Calculated properties

Crystal, Space group, System, Method, Length of the most stretched Si–C bond at 0% shear strain [angstrom], Length of the most stretched Si–C bond at 1.4% shear strain [angstrom], Length of the most stretched Si–C bond at 3.5% shear strain [angstrom], Length of the most stretched Si–C bond at 7% shear strain [angstrom], Length of the most stretched Si–C bond at 10.5% shear strain [angstrom], Length of the most stretched Si–C bond at 14% shear strain [angstrom]
SiC, "P63mc, no. 186", "6H polytype, in shear on (0001) along [1-100], other stresses relaxed", r²SCAN, 1.884, 1.889, 1.897, 1.912, 1.927, 1.945